Calculated properties

| Formula | System | Method | Remark | Et − Ev (+1/0), 4H-SiC [eV] | Et − Ev (0/-1), 4H-SiC [eV] |
|---|---|---|---|---|---|
| C on Si's site with added H near the interface of nitrided SiO2 on 4H-SiC(11-20) | 0.9 Å into the 4H-SiC from interface 1 | HISS | one site in one model; the passivant doesn't stay bonded at the defect; the same calculation in HSE06 missed its lab check | 2.41 | 2.75 |